Crystal & Space group & Theory & Volume [Å³/atom] \\
\hline
Pb$_{2}$CaB$_{2}$Se$_{6}$ & C2/m, monoclinic & HSE06 & 28 \\